First-principles data

compound; symmetry; system; lab value; functional; remark; calculated bandgap [eV]
alpha-Rb2Te(010) slab; Pnma; 11.0 Å film; bulk Rb2Te (phase not stated): band gap = 3.3 eV; r²SCAN+D3(BJ)-ATM; -; 2.01
Ho2O3 (holmium oxide); P-3m1; (0001) surface plane, 11.5 Å film; bulk Ho2O3 (Ia-3): band gap = 5.42 eV; PBEsol+U; "not the ground state; doubtful"; 3.79
Ir6Al2B (iridium aluminum boride); -; film with its surfaces parallel to the (111) planes, about 9 Å thick (on the ordered crystal's own axes), with Cd for the outermost Al; -; r2SCAN; -; 0.00
L12 Pt3Sn(111) slab; -; 11.6 Å film; -; HSE06; -; 0.00
HfTa2MoC4 (hafnium tantalum molybdenum carbide); C2/m; -; -; HSE12+SOC; -; 0.00
TaRuAu intermetallic; I4mm; (110) surface plane, 9.3 Å film; -; HSEsol; -; 0.00
sigma-Ni2P2O7; -; -; -; r2SCAN; not the ground state; 2.69
SnTe2; P-3m1; -; -; LDA; -; 0.00
Sc5GeSe5; C2/m; -; -; TM; -; 0.00
RhCo3 intermetallic; Pm-3m; (311) surface plane, 5.4 Å film; -; HSE06; -; 0.00
TaAu2Cu; P4/mmm; -; -; PBEsol; -; 0.00
Bi2O3 (bismuth oxide); Pbcn; -; Bi2O3 (α, monoclinic, P21/c): band gap = 2.85 eV; LDA; -; 1.86
Hf3TaPt4Si4; Pm; -; -; HSE06; -; 0.00
Zn4Ga5Al2 intermetallic; C2/m; -; -; optB86b-vdW; -; 0.00
Mg2FeGa3 intermetallic; P6_3/mmc; (10-10) surface plane, 9.0 Å film; -; PBEsol+DMFT; -; 0.00
Tl2ZnF4 (thallium zinc fluoride); I4/mmm; (001) surface plane, 6.9 Å film; -; HSE06; -; 5.15